Computed values

According to ωB97M-V//ωB97X-D3(BJ), the exchange reaction CrO2Cl2(g) + SiH3N(CH3)2(g) → CrO2(N(CH3)2)Cl(g) + SiH3Cl(g) (remark: not checked against measurements) has an enthalpy change from reactants to products at 298 K of -66.2 kJ mol⁻¹, a ΔGr at 1 bar and 100 °C of -62.4 kJ mol⁻¹, a ΔGr at 1 bar and 200 °C of -60.9 kJ mol⁻¹, a ΔGr at 1 bar and 300 °C of -59.4 kJ mol⁻¹ and a ΔGr at 1 bar and 400 °C of -57.8 kJ mol⁻¹.
At the ωB97M-V//ωB97X-D3(BJ) level, the pre-reaction complex of the gas-phase protolysis NbBr5 + H2O2 → Nb(OOH)Br4 + HBr (total electron spin 0) (remark: not checked against measurements) shows an enthalpy relative to the separated reactants at 298 K of -62.1 kJ mol⁻¹.